First-principles data

Sr6Al4As5P3 [P1, triclinic]
functional: MS-B86bl
remark: doubtful: it includes the strain energy of another functional's geometry
energy of mixing from Sr3Al2P4 and Sr3Al2As4 in the C2/c structure: -0.803 meV/atom

Sr3Al2As3P [C2, monoclinic]
functional: HISS
remark: doubtful: it includes the strain energy of another functional's geometry
energy of mixing from Sr3Al2P4 and Sr3Al2As4 in the C2/c structure: -6.998 meV/atom